DFT results

Calculations on C<sub>8</sub>H<sub>26</sub>Al<sub>2</sub>N<sub>4</sub> (P-1, triclinic) ((001) biaxial strain, ε<sub>∥</sub> = +2%, ε<sub>⊥</sub> = 0) with rVV10 (remark: doubtful) yield a harmonic average of the effective mass of holes over crystal directions of 3.236 m₀.